First-principles data

## 4H-SiC, complex of an interstitial H atom and a Cl dopant on a C site, cubic-like C lattice site (k), N↑ − N↓ = 1 at charge +1 and 0 at charge 0 (moments in μB), local-minimum but not lowest-energy structure at charge 0
HSE06 results
remark: depends on the cell's size
offset ΔQ of the potential energy curve minima for charge states +1 and 0: 1.05 amu^½ Å
ΔR_max between charge states +1 and 0: 0.14 Å

## the reaction CH3CHCH2* → CH2CHCH2* + H* on Si-terminated IrSi(011) (axes b < a < c) precovered with 15.3 Si per nm², 1.57 nm² cell
harmonic transition-state theory on rev-vdW-DF2 results
remark: this method missed its lab check on clean surfaces' barriers; the surface itself rearranges; the barrier may be too high, as the path starts above the reactants' lowest state; the layer is metastable
base-10 logarithm of the forward reaction rate constant in s⁻¹ at 200 °C: -2.3
base-10 logarithm of the forward reaction rate constant in s⁻¹ at 300 °C: 0.4
base-10 logarithm of the forward reaction rate constant in s⁻¹ at 400 °C: 2.4

## fluorinated wurtzite ZnO(0001) with 5.6 bridging F per nm², etch step *ZnF2 + *O + HF(g) + HF(g) → *ZnF2-F + *O-H + HF(g), where F is shared with Zn and Zn (HF splitting its H-F bond over ZnF2 and O, with a second HF as the proton's relay), A_cell = 1.08 nm²
rev-vdW-DF2//r2SCAN+rVV10 results
remark: not checked against measurements; other bonds change too; the polar slab has an unscreened field; the product isn't quite the equation's
E_rxn (non-interacting products minus non-interacting reactants): -0.58 eV
energy of reaction from infinitely separated reactants to surface-bound products prior to desorption: -1.37 eV
energy required to desorb the volatile reaction product: 0.79 eV

## Y,H-codoped monoclinic ZrO2 (P21/c) with Y on 6.25% of cation sites and H on 3.12% of anion sites, zero pressure, one Zr30Y2O62H2 SQS
r2SCAN+rVV10 results
remark: not checked against measurements
minimum pseudocubic lattice parameter: 5.156 Å
intermediate edge length of the pseudocubic cell: 5.222 Å
pseudocubic long-axis length: 5.326 Å

## the gas-phase dissociative electron attachment e⁻ + SnEt2Cl2 → SnEt2Cl + Cl⁻
CCSD(T)//ωB97X-D3(BJ) results
remark: not checked against measurements
thermochemical threshold at 0 K: 0.56 eV

## α-AlF3(01-12) with an added AlF3 monomer, ligand transfer F* + Zn(acac)2 → acac* + ZnF(acac), which hands acac to the added Al atom (originally bonded to 5 F), 1.92 nm² slab cell
HSE06-D3(BJ)//r2SCAN+rVV10 results
remark: not checked against measurements; the product has a lower form
energy of the separated products relative to the separated reactants: 0.31 eV

## bare Cu(100), Br atom (bonded to 4 Cu of the surface) of reacted HBr (split into Br (on Cu) and H (on Cu)), coverage 0.99 per nm²
RPBE ΔSCF on r2SCAN+rVV10 geometries results
remark: not checked against measurements; other products may be lower
Br 3d5/2 BE shift (after adding the work function of the surface without adsorbates, reference: Br attached to H in HBr vapor): -3.74 eV

## oxygen vacancy (V_O) in amorphous indium gallium zinc oxide with In:Ga:Zn = 1:1:2, independent structural model 2 with 162 atoms
HISS + transition-state theory with r2SCAN prefactors results
remark: a learned potential made the glass; not checked against measurements
lg(D / cm² s⁻¹) at 100 °C, Fermi level at EC, with trapping at charge 0: -25.6
lg(D / cm² s⁻¹) at 200 °C, Fermi level at EC, with trapping at charge 0: -20.4